{"compound": "NbWS2Te2", "system": "Se substituting for S (next to 2 Nb and 1 W) in a sheet, 1 out of 12", "method": "BEEF-vdW", "remark": "doubtful: the cells may differ in a second way, such as a distortion that only some of them made, so their differences needn't come from the stated change", "electronic DOS in a window of about ±0.4 eV centered on the Fermi energy [states/eV per atom]": 0.528}